First-principles data

the reaction Si3H8* → SiH3SiH2* + SiH3* on Si-terminated C54-TiSi2(111) precovered with 15.4 F per nm², 1.36 nm² cell | harmonic transition-state theory on rev-vdW-DF2 (remark: this method missed its lab check on clean surfaces' barriers; the layer has a lower arrangement that the search missed; the surface itself rearranges; counts from the reactant's rearranged layer; the top may be too high, as its layer is in a higher form than the reactant's; may include a further rebuilding of the surface; only an estimate, as no saddle converged) | common logarithm of the reaction probability per surface collision from the gas phase at 300 °C, layer blocking not included -28.3
CH3NH2 adsorbed on the Si/Ti termination of Ti5Si3(0001) | rev-vdW-DF2 (remark: this method missed its lab check; the program warned about an electronic state) | surface binding energy of the adsorbate, Eb (negative if bound) -1.42 eV | formation energy E_f with respect to gaseous CH4, NH3 and H2 -0.38 eV
the second intermediate in the aqueous cleavage of the Si-O bond of Si(OSiH3)F2-OSiH3 (a cluster model of SiO2) by OH⁻, 6 further explicit waters, etchant at 1 mol/L, associative path; at this point: adduct | ωB97M-V/SMD//B3LYP-D4 | Si-O WBO (bond to leaving group) 0.55 | intrinsic atomic orbital (IAO) charge on the Si center 1.89 e | partial charge on the leaving oxygen from intrinsic atomic orbital analysis -1.00 e
ordered Mg0.25Zn0.75Se (P-43m), Y on the Mg site, atomically ordered alloy | r2SCAN with HSE06 band edges (remark: this method missed its lab check) | maximum stable charge state 1 e | lowest stable charge state 0.00 e
(0001) surface of AlN with three fluorine atoms for every four outermost aluminum atoms, surface Al atom (bonded to 3 N and F; 1.8 Å below the adsorbate-free surface's top heavy atom) beside intact adsorbed acetic acid, at a coverage of 1.00/nm² | r2SCAN ΔSCF on r2SCAN+rVV10 geometries (remark: its lab check passed, but had no case like this; the slab has an unscreened polarization field; the slab's own field lowers the top's lines by roughly 0.55 eV against the substrate's; its calibration, in a metal, may not carry over; a bond of the surface opens) | Al 2p3/2 binding energy (referenced to the vacuum level of the adsorbate-free surface, calibrated to one measured line) 80.93 eV
In-Ga-Zn oxide (amorphous, 1:1:4 metal atomic ratio), O atom (bonded to 2 In and 2 Zn; 3.24 Å from the defect) at an O vacancy holding one H (charge +1; as H on metal; the missing O was bonded to 2 In and 2 Zn; nearest metals In at 1.9 Å, Zn at 2.0 Å, Zn at 2.2 Å, In at 3.0 Å and Ga at 3.0 Å) | DFT (r2SCAN) (remark: not checked against measurements; a learned potential made the glass; without the cell's charged background, about 0.2 eV higher per unit of positive charge; with the core hole its sign may differ) | initial-state O 1s core-level binding energy shift relative to the O average in the defect-free film 0.42 eV | O 1s binding energy shift in the initial-state approximation, relative to the same atom without the defect 0.30 eV
amorphous In-Zn oxide (In:Zn = 1:2), In atom (neighbours O at 2.08, 2.10, 2.12, 2.14 and 2.35 Å; nearest metal Zn at 3.00 Å; 2.36 Å from the defect) at an O vacancy (charge +2; the missing O was bonded to 2 In and 2 Zn; nearest metals In at 2.4 Å, Zn at 2.5 Å, Zn at 2.7 Å, In at 2.8 Å and Zn at 2.9 Å) | HSE06 on r2SCAN geometries (remark: such values missed their lab check, which had only other elements; a learned potential made the glass; includes a lasting rearrangement of the glass) | nuclear quadrupole interaction constant C_Q(¹¹⁵In) 156 MHz | EFG asymmetry parameter η 0.76
antiparallel bilayer of CdI2-type ZnBr2 on ZrS2 midway between AbC AcB and AbC BaC stacking, stacking order: bottom → top, anions: uppercase, in-plane lattices: strained to match | HSE06-D3(BJ) on r2SCAN+rVV10 geometries (remark: not checked against measurements; sensitive to the layer spacing, which this method didn't relax) | energy difference relative to the AbC AcB stacking configuration 21.65 meV per unit cell
low-cristobalite SiO2(101) with 4.9 single silanol groups per square nanometre, reaction O-GaCl2* + H → O-GaCl* + HCl (ligand's removal by a hydrogen atom; following O-H* + GaCl3 → O-GaCl2* + HCl; the grafted Ga is bonded to one O and one OH of the surface), lateral cell area of 1.63 nm² | transition-state theory on ωB97M-V//r2SCAN+rVV10 (remark: not checked against measurements) | common logarithm of the barrier-crossing frequency per free site, in s⁻¹, from the gas at 1 Torr and 100 °C -3.3 | common logarithm of the barrier-crossing frequency per free site, in s⁻¹, from the gas at 1 Torr and 200 °C -1.4 | common logarithm of the barrier-crossing frequency per free site, in s⁻¹, from the gas at 1 Torr and 300 °C -0.2 | common logarithm of the barrier-crossing frequency per free site, in s⁻¹, from the gas at 1 Torr and 400 °C 0.7
O diffusion along the coincidence interface of Ir(111) with N-terminated wurtzite AlN(000-1), commensurate 4:3 interface supercell, rotated 30°, AlN strained 1%/1% | RPBE (remark: the same calculation in r2SCAN missed its lab check; an idealized interface; metastable, as the host can rebuild around the defect) | interstitial O migration energy along [-101] 0.81 eV | interstitial O migration energy along [1-21] 0.81 eV
Si40C44H60 model of a-SiC:H at 42 at% H, reaction Si-Si + H2S → Si-SH + H-Si of one molecule with one Si-Si bond, minimum over the sampled bonds of this type | r2SCAN on r2SCAN+rVV10 geometries (remark: the same calculation in r2SCAN+rVV10 missed its lab check on reaction energies; the glass is a bond-switching model) | reaction energy relative to the gas-phase molecule and the pristine glass (negative = exothermic) 0.30 eV
reaction of SiF3(N(CH3)2) with H2O in water to form CH3(NHCH3) and SiF3(OH), solutes in molecular (undissociated) form, 1 M in pure water, implicit solvation only | DLPNO-CCSD(T)/CBS//B3LYP-D4 plus ωB97M-V/SMD solvation (remark: checked against only a few measurements) | ΔG_rxn at 25 °C -49.2 kJ/mol
deprotonation of [Hf(C3H2O4)(H2O)6]²⁺ in water to give [Hf(C3H2O4)(OH)(H2O)5]⁺ and H⁺, ligand, in any protonation state: malonate | r2SCAN-D4/SMD//B3LYP-D4 with no outer waters and a literature proton hydration energy (remark: the same calculation in ωB97M-V/SMD missed its lab check; the method's mean absolute error on like measurements is 4.0 log units) | acid dissociation constant (pKa) at 25 °C -0.3
molybdenum (Mo) (Im-3m), B-F pair, with B interstitial and F substituting off-center for Mo,, 108-site supercell, B–F distance 2.26 Å, no shared host neighbors, B coordinated by 5 Mo and F by 5 Mo | DFT (r2SCAN) | off-centre shift of fluorine relative to its lattice site 1.20 Å
reaction IrCp(CO)2* + O* → Ir(cyclo[CCHCHCHCH])(CO)2* + OH* on Ir(211) precovered with 7.7 O per nm², lateral cell area: 1.82 nm² | harmonic transition-state theory on r2SCAN+rVV10//rev-vdW-DF2 (remark: the same calculation in rev-vdW-DF2 missed its lab check on clean surfaces' barriers; an adsorbed state may be short-lived; may be too fast, as any rise to the separated fragments isn't counted) | log₁₀(k1/s⁻¹), forward step, per site with θ = 1 for each adsorbed reactant, T = 200 °C 1.2 | log₁₀(k1/s⁻¹), forward step, per site with θ = 1 for each adsorbed reactant, T = 300 °C 3.3 | log₁₀(k1/s⁻¹), forward step, per site with θ = 1 for each adsorbed reactant, T = 400 °C 4.8
bare (1-102)-oriented α-Al2O3 surface, etch step COF2(g) → COF (on 1 Al and 1 O) + F (on 1 Al) (COF2 breaking its C-F bond), 1.22 nm² slab model | RPBE//r2SCAN+rVV10 (remark: not checked against measurements) | E_ads of the reactant (negative if bound) 0.17 eV | product energy relative to the separated reactants -1.66 eV
H3PO4-facilitated splitting of the Si–N linkage of Si(NH2)3-N(SiH3)2 (a molecular model of silicon nitride) by water in aqueous media, 3 extra explicit H2O, [etchant] = 1 M, associative pathway | ωB97M-V/C-PCM//B3LYP-D4 (remark: this method missed its lab check) | Gibbs free energy of TS4 (Si–O bond formation) relative to the separated reactants at 25 °C 15.6 kJ/mol | ΔG for forming the fourth intermediate, an adduct, from the isolated reactants at 25 °C -24.4 kJ/mol | Gibbs free energy at 25 °C of adduct intermediate Int5 referenced to the infinitely separated reactants -69.6 kJ/mol | ΔG of the sixth saddle point relative to separated reactants, transfer of H, 25 °C -21.5 kJ/mol | free energy of the sixth intermediate, an adduct, with respect to the isolated reactants at 25 °C -21.4 kJ/mol | TS7 Gibbs energy relative to the reactant asymptote, Si-N bond rupture, 25 °C 10.4 kJ/mol
amorphous Hf2Si2O5N2, reaction Si-O + HBr → Si-Br + H-O of one molecule with one Si-O bond, at one 1.67 Å bond picked as typical, with the attacked Si bonded to 2 O and 2 N, and the leaving O to 2 Si at an angle of 129° to the bond, at the transition state | r2SCAN+rVV10 (remark: a learned potential made the glass; other bonds change too; the highest of 2 saddles) | ν_imag (rest of the glass frozen) 129 cm-1 | Si(attacked)–O(leaving) distance 1.77 Å | Si–Br distance (attacked atom to the molecule's Br) 3.01 Å | internuclear distance r from the transferred H to the Br of the attacking molecule 1.58 Å | distance between the leaving O and the transferred H 1.34 Å
amorphous In-Ga mixed oxide with a molar In-to-Ga ratio of 1:1, O atom (bonded to 1 In and 2 Ga at 1.85 to 2.09 Å), quenched structure 7, no defects | HSE06 on r2SCAN geometries (remark: such values missed their lab check; a learned potential made the glass) | electric quadrupole coupling constant C_Q of the O-17 nucleus 5.92 MHz
reaction SiH3N(CH3)2* → N(CH3)2* + SiH3* on Si-terminated IrSi(011) (axes b < a < c) precovered with 7.6 Cl per nm², lateral cell area: 1.57 nm² | harmonic transition-state theory on RPBE//rev-vdW-DF2 (remark: the layer rearranges into a higher form than its reference, and a lower one may exist; may be too fast, as any rise to the separated fragments isn't counted) | common logarithm of the reaction probability per surface collision from the gas phase at 300 °C, layer blocking not included -39.4
Mg and Ti co-doped wurtzite AlN (16.7% and 16.7% of cation sites, respectively), (0001) film, -1% biaxial strain, Al32Mg8Ti8N48 SQS cell, homogeneous polarization switching via the h-BN-like structure | r2SCAN+rVV10 (remark: not checked against measurements) | ferroelectric switching barrier 327.6 meV per formula unit | end-point energy difference of the switching path (final minus initial) at fixed dopant arrangement -1.2 meV per formula unit | Psp (half the switching charge along c) 129.8 μC/cm2
antiferrodistortive strontium titanate, Os on the Ti site, charge +1, spin 3/2, about C1 symmetry, nucleus: O with 1 Os at 1.93 Å, 1 Ti at 2.05 Å and 2 Sr at 2.66 to 2.76 Å, 1.93 Å from the atom with the most spin, mean of 2 alike | r2SCAN on HSE06 geometries (remark: some of the distortion may be the host's own) | eQV_zz/h at the ¹⁷O nucleus -3.88 MHz | integrated spin magnetization in the atom's Voronoi volume 0.167 electrons
amorphous Ga-Zn mixed oxide with a molar Ga-to-Zn ratio of 5:1, Ga atom (bonded to 4 O at 1.83 to 1.90 Å), quenched structure 5, no defects | HSE06 on r2SCAN geometries (remark: such values missed their lab check; a learned potential made the glass; the sign means little, as η is near 1) | ⁷¹Ga QCC (C_Q) -18.9 MHz
Ga on As's site near the interface of Al2O3 on cation-terminated In0.5Ga0.5As(001), 2.6 Å into the In0.5Ga0.5As from interface 1, the upper cation-terminated (001) face of In0.5Ga0.5As against Al2O3, at a site bonded to 2 Ga + 2 In, Fermi level at the VBM of In0.5Ga0.5As, against α-Ga and grey As | DFT (r2SCAN) (remark: one site in one model; includes a wider rearrangement of the stack; not converged with the cell's size; not checked against measurements) | formation energy (q = 0) 1.28 eV